Q: What does HSE06 give for rhombohedral GeSi3 (space group R-3m)?
A: The magnetic moment per atom is 0.00 Bohr magnetons per atom.

Task: estimate the r²SCAN result for orthorhombic LuCoB4 (space group Pbam).
Answer: magnetic moment per atom 0.00 Bohr magnetons per atom

Q: What does HSE06 give for orthorhombic Ti2SnO6 (space group Pbcn)?
A: The magnetic moment per atom is 0.00 Bohr magnetons per atom.

Task: estimate the r²SCAN result for ThHfO4 (space group C2/c).
Answer: magnetic moment per atom 0.00 Bohr magnetons per atom

Task: estimate the r²SCAN result for tetragonal Pt2Ag2B (space group P4/mbm).
Answer: magnetic moment per atom 0.00 Bohr magnetons per atom

Task: estimate the r²SCAN result for orthorhombic MgIn2S4 (magnesium indium sulfide) (space group Pnma).
Answer: magnetic moment per atom 0.00 Bohr magnetons per atom

Task: estimate the r²SCAN result for Ca9Ge2S8 (space group P21/m).
Answer: magnetic moment per atom 0.00 Bohr magnetons per atom

Q: What does r²SCAN+rVV10 give for tetragonal CsYTe4 (space group P4/mcc)?
A: The magnetic moment per atom is 0.00 Bohr magnetons per atom.